Simulation summary

RaTiO3 in R3m by hybrid DFT (HSE06) => calculated band-gap energy 4.4 eV
ZrMnB4 in P6/mmm by DFT (r2SCAN) => highest magnetic moment on any atom 2.90 μB, magnetization 0.00 T, spin polarization ratio at the Fermi energy (absolute value) 0.00 %, FM stabilisation energy against the most favourable competing order -19 meV per magnetic atom
YMg3As3 in R-3 by DFT (r2SCAN) => calculated direct band gap 1.91 eV
CaCN2 in R-3m by DFT (r2SCAN) => clamped-ion permittivity ε∞ computed with the r2SCAN functional 3.23